formula  symmetry  system  method  remark  result
TiNiSi-type TiPtGe(001) surface  -  film thickness 11.2 Å  r2SCAN  -  surface energy per unit area 2.04 J m⁻²
BaNi₃  No. 194  substitutional lanthanum impurity at the barium site, 1/8 substitution  PBEsol  -  D(E) averaged from about 0.4 eV below to about 0.4 eV above E_F 1.105 states/eV per atom
SrTiSi2O7  Cmcm  In substituting for Ti, 1 in 4  HSE06  -  theoretical largest energy gap near the Fermi level 3.294 eV; theoretical E_LUMO − E_HOMO 3.294 eV; total spin moment per cell 1 μ_B; maximum local spin moment 0.878 μ_B
ordered In₀.₂₅Ga₀.₇₅S  No. 160  neutral indium vacancy, 32-atom supercell  r2SCAN  doubtful  total spin moment per cell 0.998 μ_B
Ba₂Ca₂Sn₂AsP₃  No. 8  -  r2SCAN  -  formation energy -0.99 eV per atom
CsKNiC₄N₄  No. 15  neutral nitrogen vacancy (site 1 of 2), 44-atom supercell, referenced to the pure elements  PBEsol  -  formation enthalpy 3.26 eV
Rb₂LaNb₂O₇Cl  No. 123  substitutional nitrogen impurity at the oxygen site (6-fold site), dopant: N, 14.3%  PBEsol+SOC  doubtful: differences from other cells or methods may come from unequal k-meshes, smearings or other settings  maximum local spin moment 0.550 μ_B
L12 Ni₃Ge  -  substitutional antimony impurity at the nickel site, dopant: Sb, 8.33%  HSE06  -  D(E) averaged from about 0.4 eV below to about 0.4 eV above E_F 0.432 states/eV per atom
Nb₂Ni₃Si Laves phase(10-10) surface  -  film thickness 12.5 Å  PBEsol  -  vacuum work function 4.25 eV
SrGaSi  P-6m2  Al substituting for Ga, 1 in 8  r2SCAN  -  cell parameter a 4.189 Å; c 4.740 Å; doped-site bond distance d_avg, averaged over the 3 nearest neighbours 2.429 Å; volume change per atom 0.588 %
Zr5AlSn2  C2/c  -  HSE06  -  D(E) averaged from about 0.4 eV below to about 0.4 eV above E_F 0.717 states/eV per atom
FeCo3Ni  R3m  Ru substituting for Fe, 1 in 7  SOGGA  doubtful: it includes the strain energy of another functional's geometry  energy of substitution 0.40 eV
Cs3AuGe4  Pmmn  (001) surface, 12.2 Å film  r2SCAN  -  theoretical energy gap 0.67 eV
TiO  No. 189  substitutional silver impurity at the titanium site (3-fold site), 1/18 substitution  PET-MAD-S 1.6 (machine-learned potential)  -  energy of substitution 4.54 eV
ScCuOS  No. 129  -  LDA  -  atomic volume 12.8 Å³/atom
Ge₄Si₁₁C  No. 8  neutral hydrogen in an interstitial position, 32-atom supercell  rVV10  -  D(E) averaged from about 0.4 eV below to about 0.4 eV above E_F 0.086 states/eV per atom
Zr₂Zn₃(001) surface  No. 63  film thickness 6.3 Å  PBEsol  -  theoretical energy gap 0.00 eV
antiperovskite Sc₃InN  No. 221  substitutional gallium impurity at the indium site, 1/7 substitution  r2SCAN  -  D(E) averaged from about 0.4 eV below to about 0.4 eV above E_F 0.453 states/eV per atom
Ca₂Ni₂Ge(100) surface  No. 15  film thickness 8.9 Å  r2SCAN+rVV10  doubtful: it includes the strain energy of another functional's geometry  surface energy per unit area 1.10 J m⁻²
Rb₂KTaNb₂O₉  No. 156  -  HSE06  -  average electron effective mass 0.85 m0
Ca3Ag2F8  P2/m  (100) surface, 6.7 Å film  r2SCAN  -  theoretical direct gap E_g,dir 2.650 eV
NiSe  P-3m1  sheet, 4 layers  rVV10  -  D(E) averaged from about 0.2 eV below to about 0.2 eV above E_F 0.941 states/eV per atom
Pb3Sn2Se5  R-3m  (11-20) surface, 8.5 Å film  PBEsol  -  ionization energy 4.53 eV
TiSn3S8  P2/m  sheet, 1 layer  N12-SX  -  theoretical energy gap 1.42 eV